Computed values

Calculations on hydrogen displaced off-center from the ruthenium lattice site in cubic RuSi (Pm3̄m) with r2SCAN + defect scattering theory (remark: not checked against measurements) yield a Δρ0/c in the dilute limit of 3.88 μΩ cm per at.%.

Calculations on a Hf atom (bonded to 6 O at 1.90 to 2.28 Å; 2.0 Å from the defect's centre; 0.4 Å into the amorphous HfO2 from the interface) at an O vacancy (charge +2; 0.5 Å into the amorphous Al2O3 from the interface) in a stack of all-amorphous HfO₂-on-Al₂O₃ stack with HSE06 ΔSCF (remark: atoms' shifts narrowly missed their lab check; one small model of the interface; includes a wider rearrangement of the stack; the frozen core made Hf's shifts 21% too large in test molecules) yield a Hf 4f core-electron binding energy shift (ΔCEBE), zeroed at the interior average of the amorphous HfO₂ film without the defect of 0.64 eV.

With RPBE//rev-vdW-DF2, we obtain for the reaction C2H6* → C2H5* + H* on Rh(111) (remark: the reactant is unbound in this method, so this means little) an Ea from the adsorbed reactant of 0.85 eV.

Calculations on the reaction MoO2(acac)2 → MoO(acac)2* + O* (with further changes of bonds; MoO2(acac)2 = bis(acetylacetonato)dioxomolybdenum) on bare TiSi₂(001) in the C54 phase (1.57 nm² periodic slab, gas held at 10 Pa) with transition-state theory on rev-vdW-DF2//r2SCAN+rVV10 (remark: this method missed its lab check on sticking probabilities; a higher saddle may lie on the way; its electronic state is in doubt; other bonds change too; the slab has a lower form) yield a log10 of the reverse rate constant in s⁻¹ at 250 °C of 8.4 and a log10 of the reactive uptake coefficient at 250 °C of 0.0.

With HSE06 on r2SCAN geometries, we obtain for a Ga atom (bonded to 4 O; 3.87 Å from the defect) at an O vacancy (charge +2; the missing O was bonded to 1 In, 1 Ga and 1 Zn; nearest metals In at 2.2 Å, Ga at 2.5 Å, Zn at 2.7 Å, Zn at 3.0 Å and Ga at 3.8 Å) in amorphous In-Ga-Zn-O (In:Ga:Zn = 1:3:2) (remark: such values missed their lab check; a learned potential made the glass; includes a lasting rearrangement of the glass) a nuclear quadrupole coupling constant C_Q of ⁷¹Ga of -19.0 MHz.

With transition-state theory on rev-vdW-DF2//r2SCAN+rVV10 (no better than guessing on published processes), we obtain for the initial uptake of MoOF4 with no inhibitor on wurtzite CoO(0001) with 5.7 bridging OH per nm² (a model of cobalt's native oxide) versus amorphous SiO2 with 4.1 OH per nm² (at 10 Pa precursor) (remark: this method missed its lab check on sticking probabilities; first steps on ideal surfaces, not a film's selectivity; one patch of a glass that a learned potential made; the slab has a lower form; this approach missed its lab check on selectivity; this method nearly closes the oxide's gap; uptake on oxidised Co may be too high) a log₁₀ of the uptake selectivity ratio, oxidized Co over SiO₂, at 250 °C of 0.7 and a log₁₀ of the uptake selectivity ratio, oxidized Co over SiO₂, at 400 °C of 1.5.

Calculations on delta-YH₂ (Fm3̄m) with r2SCAN yield an a-axis length of 5.201 Å. Experiment gives it a = 5.207 Å (fluorite, 298 K).

Calculations on a surface O atom (bonded to Si, and to Hf of the adsorbate; 0.4 Å below the adsorbate-free surface's top heavy atom; one of 2 alike) beside the adsorbed product of the step (O)2Hf(NEtMe)2* + H2O → (O)2Hf(NEtMe)(OH)* + HNEtMe (earlier: Hf(NEtMe)4 binds at O-H and loses NEtMe as HNEtMe, then the grafted group loses NEtMe as HNEtMe to another O-H) on amorphous SiO₂ with 4.1 OH groups/nm² (coverage = 0.69/nm2) with r2SCAN ΔSCF on r2SCAN+rVV10 geometries (remark: its lab check passed, but had no case like this; one small patch, and a learned potential made the glass; the surface is metastable, as it has a lower form; the product may have lower forms) yield an O 1s binding energy (referenced to the vacuum level of the adsorbate-free surface, calibrated to one measured line) of 536.98 eV, an O 1s CLS relative to the substrate component of -1.22 eV, an initial-state contribution to the O 1s core-level shift relative to the substrate peak of -0.78 eV and an O 1s XPS shift due to final-state effects, measured from the substrate's own peak of -0.44 eV.

Calculations on the gas-phase dissociative ionization e⁻ + MgH(NEtMe) → MgH⁺ + NEtMe + 2 e⁻ with PBE0-D3(BJ)//ωB97X-D3(BJ) (remark: not checked against measurements) yield a 0 K thermochemical threshold energy of 9.84 eV.

With r2SCAN on HSE06 geometries, we obtain for a C_{N} center in wurtzite AlN (P6₃mc) (charge 0, spin 1/2, about Cs symmetry, nucleus: Al with 3 N at 1.87 to 1.89 Å and 1 C at 2.03 Å, 2.03 Å from the atom with the most spin) (remark: the isotropic part lacks core polarization) a ²⁷Al isotropic hyperfine coupling constant of 50.1 MHz and a ²⁷Al anisotropic hyperfine constant b (A∥ = a + 2b) of 16.4 MHz.

With ωB97M-V/SMD//B3LYP-D4 with 12 explicit outer waters, we obtain for the solution-phase equilibrium [Ru(C₂O₄)(H₂O)₄]⁺ ⇄ [Ru(C₂O₄)(OH)(H₂O)₃] + H⁺ (solvent: water) (ligand, in any protonation state: oxalate) (remark: this method missed its lab check; the method's mean absolute error on like measurements is 1.6 log units) a pK_a at 25 °C of 4.2 and a standard-state reaction Gibbs free energy (25 °C) of 23.8 kJ/mol.

Calculations on an O atom (bonded to 1 In, 2 Ga and 1 Zn at 1.86 to 2.22 Å) in amorphous InGaZnO₄ (a-InGaZnO₄) (non-defective cell, melt-quench realization 3) with r2SCAN with semicore states (remark: such values missed their lab check; a learned potential made the glass) yield a ¹⁷O QCC (C_Q) of 1.84 MHz.